Computed values

Ac1 Bi1 K2 Te4 (space group P2/m, #10) / r2SCAN+rVV10 / electron DOS mass m_de 0.47 m0 / effective density of states in the conduction band at room temperature 8.1e+18 per cm³ / gap to the next-higher conduction band 0.83 eV / effective mass of holes 1.1 m0 / hole DOS effective mass 1.5 m0 / effective DOS N_v (T = 300 K) 4.5e+19 per cm³
Br1 F2 Na1 Pb1 (space group P4mm, #99) / DFT-r2SCAN / electron DOS mass m_de 0.55 m0 / effective density of states in the conduction band at room temperature 1e+19 per cm³ / gap to the next-higher conduction band 3.29 eV / effective mass of holes 2.0 m0 / hole DOS effective mass 12 m0 / effective DOS N_v (T = 300 K) 1.1e+21 per cm³
RbInH2 (space group Pnma) / DFT-r2SCAN / electron DOS mass m_de 1.9 m0 / effective density of states in the conduction band at room temperature 6.7e+19 per cm³ / gap to the next-higher conduction band 0.00 eV / effective mass of holes 0.32 m0 / hole DOS effective mass 2.0 m0 / effective DOS N_v (T = 300 K) 7.1e+19 per cm³
At1 La1 O2 Sr1 (space group P2_1/m, #11) / r2SCAN+rVV10 / electron DOS mass m_de 0.33 m0 / effective density of states in the conduction band at room temperature 4.8e+18 per cm³ / gap to the next-higher conduction band 0.96 eV / effective mass of holes 1.8 m0 / hole DOS effective mass 5.3 m0 / effective DOS N_v (T = 300 K) 3.1e+20 per cm³
Cs2 Nb2 O7 Sr1 (space group C2/m, #12) / DFT-r2SCAN / electron DOS mass m_de 1.3 m0 / effective density of states in the conduction band at room temperature 3.6e+19 per cm³ / gap to the next-higher conduction band 0.08 eV / effective mass of holes 3.3 m0 / hole DOS effective mass 7.5 m0 / effective DOS N_v (T = 300 K) 5.1e+20 per cm³
Ag1 O5 Se1 Ta1 (space group Pbcm, #57) / DFT-r2SCAN / electron DOS mass m_de 1.7 m0 / effective density of states in the conduction band at room temperature 5.4e+19 per cm³ / gap to the next-higher conduction band 0.00 eV / effective mass of holes 4.7 m0 / hole DOS effective mass 9.3 m0 / effective DOS N_v (T = 300 K) 7.1e+20 per cm³
Cl6 Fr2 Na1 Sb1 (space group Fm-3m, #225) / r2SCAN+rVV10 / electron DOS mass m_de 1.6 m0 / effective density of states in the conduction band at room temperature 5.2e+19 per cm³ / gap to the next-higher conduction band 0.70 eV / effective mass of holes 2.5 m0 / hole DOS effective mass 8.3 m0 / effective DOS N_v (T = 300 K) 6e+20 per cm³
F6 Fe1 Li1 Rb2 (space group Fm-3m, #225) / r2SCAN+U / electron DOS mass m_de 30 m0 / effective density of states in the conduction band at room temperature 4e+21 per cm³ / separation between the lowest conduction band and the next one of the same spin 0.00 eV / effective mass of holes 3.3 m0 / hole DOS effective mass 4.8 m0 / effective DOS N_v (T = 300 K) 2.6e+20 per cm³
Ge2 O7 V2 (space group C2/c, #15) / r2SCAN+U / electron DOS mass m_de 12 m0 / effective density of states in the conduction band at room temperature 1.1e+21 per cm³ / separation between the lowest conduction band and the next one of the same spin 0.00 eV / effective mass of holes 34 m0 / hole DOS effective mass 25 m0 / effective DOS N_v (T = 300 K) 3.1e+21 per cm³
Br6 Np1 Tl1 V1 (space group P-31c, #163) / r2SCAN+U+rVV10 / electron DOS mass m_de 17 m0 / effective density of states in the conduction band at room temperature 1.8e+21 per cm³ / separation between the lowest conduction band and the next one of the same spin 0.00 eV / hole DOS effective mass 15 m0 / effective DOS N_v (T = 300 K) 1.5e+21 per cm³ / VB1–VB2 splitting in the spin channel of the VBM 0.00 eV
Cl1 Np1 O8 P2 (space group C2/m, #12) / DFT-r2SCAN / electron DOS mass m_de 14 m0 / effective density of states in the conduction band at room temperature 1.4e+21 per cm³ / separation between the lowest conduction band and the next one of the same spin 0.04 eV / effective mass of holes 5.8 m0 / hole DOS effective mass 6.8 m0 / effective DOS N_v (T = 300 K) 4.4e+20 per cm³
Pd3 Se8 Ta2 (space group Pbam, #55) / DFT-r2SCAN / electron DOS mass m_de 1.2 m0 / effective density of states in the conduction band at room temperature 3.2e+19 per cm³ / gap to the next-higher conduction band 0.00 eV / effective mass of holes 1.6 m0 / hole DOS effective mass 2.1 m0 / effective DOS N_v (T = 300 K) 7.8e+19 per cm³